First-principles data

According to r²SCAN+rVV10, InLaBa2Te5 (100) [No. 36] (half a plane of InLaBa2Te5 termination above InLaBa2Te5) has a height of occupied surface states above the valence-band maximum (VBM) of 0.16 eV and a directionally averaged tensile surface stress of 0.3 N/m.
According to r²SCAN+rVV10, C9H11Cd2NO13 (010) [No. 2] (half a plane of H2O2 termination above H) has a height of occupied surface states above the valence-band maximum (VBM) of 0.55 eV and a directionally averaged tensile surface stress of -0.1 N/m.
According to r2SCAN meta-GGA, InLaTeO6 (0001) [No. 163] (half a plane of La termination above 3 O) has a height of occupied surface states above the valence-band maximum (VBM) of 0.31 eV and a directionally averaged tensile surface stress of -1.3 N/m.
At the r2SCAN meta-GGA level, CsHSO4 (100) [No. 14] (O termination above O and Cs) shows a height of occupied surface states above the valence-band maximum (VBM) of 0.20 eV and a directionally averaged tensile surface stress of 0.3 N/m.
According to r2SCAN meta-GGA, the (11-1) surface of La2W3O12 [C2/c] (ending in half a plane of O over O, O, WO, half a plane of O and La) has a height of occupied surface states above the valence-band maximum (VBM) of 0.34 eV and a directionally averaged tensile surface stress of 0.2 N/m.
According to r2SCAN meta-GGA, HfCaSi2O7 (001) [No. 5] (half a plane of O termination above Si) has a height of occupied surface states above the valence-band maximum (VBM) of 3.38 eV, a depth of empty surface states below the conduction band minimum of 0.30 eV and a directionally averaged tensile surface stress of -1.0 N/m.
According to r2SCAN meta-GGA, ScAlB2O6 (01-12) [No. 148] (BO termination above 2 O) has a height of occupied surface states above the valence-band maximum (VBM) of 0.72 eV and a directionally averaged tensile surface stress of 1.3 N/m.
According to r²SCAN+U, MoMnSr2O6 (101) [No. 87] (half a plane of Mn termination above O) has a height of occupied surface states above the valence-band maximum (VBM) of 0.14 eV and a directionally averaged tensile surface stress of -1.2 N/m.
According to r²SCAN+rVV10, C12H12Dy2N2O16 (10-1) [No. 2] (H (out of HO) termination above H (out of DyH), half a plane of O, H, O, half a plane of O, Dy (out of DyH), 2 C, O (out of HO) and H) (remark: 4f levels left out) has a height of occupied surface states above the valence-band maximum (VBM) of 0.91 eV and a directionally averaged tensile surface stress of 0.3 N/m.
According to r2SCAN meta-GGA, melilite-type Be2Pr2GeO7 (101) (Pr termination above 2 O) (remark: 4f levels left out) has a height of occupied surface states above the valence-band maximum (VBM) of 0.54 eV, a depth of empty surface states below the conduction band minimum of 0.18 eV and a directionally averaged tensile surface stress of -0.3 N/m.
At the r2SCAN meta-GGA level, VAg5S4F2 (010) [No. 38] (Ag2F termination above S) shows a height of occupied surface states above the valence-band maximum (VBM) of 0.20 eV and a directionally averaged tensile surface stress of -0.7 N/m.
According to r2SCAN meta-GGA, Al4Bi2O9 (100) [No. 55] (Bi termination above AlO2) has a height of occupied surface states above the valence-band maximum (VBM) of 0.56 eV and a directionally averaged tensile surface stress of 0.0 N/m.
At the r2SCAN meta-GGA level, SrGeTeO6 (11-20) [No. 149] (2 O termination above O) shows a height of occupied surface states above the valence-band maximum (VBM) of 0.97 eV, a depth of empty surface states below the conduction band minimum of 0.56 eV and a directionally averaged tensile surface stress of 1.0 N/m.
According to r²SCAN+U, CrBaP2O7 (001) [No. 2] (BaO termination above PO2) has a height of occupied surface states above the valence-band maximum (VBM) of 0.32 eV and a directionally averaged tensile surface stress of -0.3 N/m.
According to r2SCAN meta-GGA, CdAg2GeS4 (100) [No. 33] (AgCdS2 termination above GeS) has a height of occupied surface states above the valence-band maximum (VBM) of 0.12 eV and a directionally averaged tensile surface stress of 0.3 N/m.
At the r2SCAN meta-GGA level, PdCaTeO6 (0001) [No. 163] (half a plane of Ca termination above 3 O) shows a height of occupied surface states above the valence-band maximum (VBM) of 0.17 eV and a directionally averaged tensile surface stress of -1.3 N/m.
At the r2SCAN meta-GGA level, T-TaYO4 (001) (2 O termination above YTa) shows a height of occupied surface states above the valence-band maximum (VBM) of 0.29 eV and a directionally averaged tensile surface stress of 1.9 N/m.
According to r2SCAN meta-GGA, SrSiN2 (010) [No. 14] (Sr termination above N) has a height of occupied surface states above the valence-band maximum (VBM) of 0.13 eV, a depth of empty surface states below the conduction band minimum of 0.70 eV and a directionally averaged tensile surface stress of 0.4 N/m.
According to r2SCAN meta-GGA, the (11-20) surface of La6IrO12 [R-3] (ending in La over O) has a height of occupied surface states above the valence-band maximum (VBM) of 0.23 eV and a directionally averaged tensile surface stress of 1.5 N/m.
At the r2SCAN meta-GGA level, β-OsP4 (22-1) (2 P termination above Os3P8) shows a height of occupied surface states above the valence-band maximum (VBM) of 0.22 eV, a depth of empty surface states below the conduction band minimum of 0.90 eV and a directionally averaged tensile surface stress of 0.7 N/m.
According to r2SCAN meta-GGA, DyLiP4O12 (110) [No. 15] (half a plane of P2O4 termination above O) (remark: 4f levels left out) has a height of occupied surface states above the valence-band maximum (VBM) of 1.18 eV, a depth of empty surface states below the conduction band minimum of 0.24 eV and a directionally averaged tensile surface stress of 1.4 N/m.
According to r2SCAN meta-GGA, PtCaF6 (01-12) [No. 148] (F termination above 2 F) has a height of occupied surface states above the valence-band maximum (VBM) of 0.33 eV and a directionally averaged tensile surface stress of 0.3 N/m.
According to r2SCAN meta-GGA, Pr2O2Te (103) [No. 139] (O termination above Pr2Te) (remark: 4f levels left out) has a height of occupied surface states above the valence-band maximum (VBM) of 0.58 eV and a directionally averaged tensile surface stress of 1.5 N/m.
According to r²SCAN+rVV10, SnGa4Ba4Se12 (110) [No. 114] (Se termination above Ga, Se and Se) has a height of occupied surface states above the valence-band maximum (VBM) of 0.19 eV and a directionally averaged tensile surface stress of 0.3 N/m.
According to r2SCAN meta-GGA, W4Gd2O15 (011) [No. 14] (O termination above 2 O) has a height of occupied surface states above the valence-band maximum (VBM) of 0.58 eV, a depth of empty surface states below the conduction band minimum of 0.16 eV and a directionally averaged tensile surface stress of 0.1 N/m.
At the r2SCAN meta-GGA level, Ruddlesden-Popper Zn2K3F7 (100) (Zn2K3F7 termination above Zn2K3F7) shows a height of occupied surface states above the valence-band maximum (VBM) of 0.17 eV, a depth of empty surface states below the conduction band minimum of 0.12 eV and a directionally averaged tensile surface stress of 0.8 N/m.
At the r2SCAN meta-GGA level, orthorhombic Ba2SiO4 (101) (2 O termination above Ba) shows a height of occupied surface states above the valence-band maximum (VBM) of 0.67 eV, a depth of empty surface states below the conduction band minimum of 1.71 eV and a directionally averaged tensile surface stress of 0.1 N/m.
According to r2SCAN meta-GGA, Ge3Sb4O12 (110) [No. 220] (O termination above half a plane of Sb, O and Ge) has a height of occupied surface states above the valence-band maximum (VBM) of 0.26 eV, a depth of empty surface states below the conduction band minimum of 0.96 eV and a directionally averaged tensile surface stress of 0.6 N/m.
At the r2SCAN meta-GGA level, ScCuSrTe2S (011) [No. 63] (Cu termination above Te) shows a height of occupied surface states above the valence-band maximum (VBM) of 0.31 eV and a directionally averaged tensile surface stress of 0.8 N/m.
According to r2SCAN meta-GGA, the (001) surface of CsVO2(SeO3) [P21] (ending in O over Se and Cs) has a height of occupied surface states above the valence-band maximum (VBM) of 0.25 eV and a directionally averaged tensile surface stress of -0.2 N/m.
At the r2SCAN meta-GGA level, layered perovskite Nb2Ca2O7 (100) [No. 4] (half a plane of O termination above Nb) shows a height of occupied surface states above the valence-band maximum (VBM) of 0.38 eV and a directionally averaged tensile surface stress of 0.8 N/m.
According to r2SCAN meta-GGA, Ru2BiO6 (10-12) [No. 162] (O termination above Ru) has a height of occupied surface states above the valence-band maximum (VBM) of 0.14 eV and a directionally averaged tensile surface stress of 0.2 N/m.